First-principles data

We ran LAK on r2SCAN geometries on an O atom (bonded to 1 In, 1 Ga and 1 Zn; 3.77 Å from the defect) at interstitial H (charge +1; as a hydroxyl; nearest metals In at 2.6 Å, In at 2.7 Å, In at 2.8 Å, Ga at 2.8 Å and In at 2.9 Å) in amorphous 3:1:2 indium-gallium-zinc oxide (remark: such values missed their lab check; a learned potential made the glass) and found that its C_Q(¹⁷O) is 4.15 MHz.
We ran rev-vdW-DF2 on the BF₂/Rh(111) adsorption system and found that its closest B(ads)–Rh(surf) contact is 2.04 angstrom and its r(F–B) within the adsorbate is 1.34 angstrom.
When H interstitial close to the Si(001)/Si₄O₅N₂ interface (Δz = 0.5 Å into Si from interface 2, 1 N bonded in the +1 state, 1 Si in the -1 state) is calculated with DFT-HSE06 (remark: one site in one model; its depth differs with its charge; this method missed its lab check; includes rebonding), the mass-weighted displacement ΔQ between charge states +1 and -1 is 5.6 amu^½ Å.
We ran binary-encounter-Bethe (BEB) theory on Hartree-Fock orbitals with an ωB97M-V threshold on gaseous c-C4F8 (name: octafluorocyclobutane) (remark: not checked against measurements; its ionization threshold is unsure) and found that its total electron impact ionisation cross-section at 12 eV is 0.000106 Å², its total electron impact ionisation cross-section at 15 eV is 0.159 Å², its total electron impact ionisation cross-section at 20 eV is 0.705 Å², its total electron impact ionisation cross-section at 30 eV is 3.96 Å², its total electron impact ionisation cross-section at 50 eV is 8.57 Å² and its total electron impact ionisation cross-section at 70 eV is 10.8 Å².
We ran ωB97M-V without VV10//ωB97X-D3(BJ) on gaseous AlCl(NiPr2) (name: chloro(diisopropylamido)aluminium) and found that its permanent dipole moment (PDM) is 2.55 D.
We ran ωB97M-V//ωB97X-D3(BJ) on the gas-phase dissociation GaMe(tBu)⁺ → GaMe + tBu⁺ (remark: not checked against measurements) and found that its dissociation energy at 0 K is 1.79 eV.
When a free-standing 1.34 nm thick (110) film of Mo [Im-3m] (6 atomic layers, 300 K, current along [001]) is calculated with PBEsol + non-self-consistent spin-orbit coupling on rescaled r2SCAN geometries (remark: not checked against measurements), the ballistic conductance per unit width at E − EF = -0.2 eV is 23.3 G₀/nm, the ballistic conductance per unit width at E − EF = -0.1 eV is 23.9 G₀/nm, the ballistic conductance per unit width at E − EF = +0.1 eV is 25.6 G₀/nm and the ballistic conductance per unit width at E − EF = +0.2 eV is 27.2 G₀/nm.
When the etch reaction SnF4(s) + 2 pyridine(g) → SnF4(py)2(g) (py = pyridine) of bulk SnF₄ crystal [I4/mmm] is calculated with rev-vdW-DF2//r2SCAN+rVV10 (remark: only r2SCAN+rVV10 has a lab check's verdict), the net reaction energy per atom removed is -0.96 eV.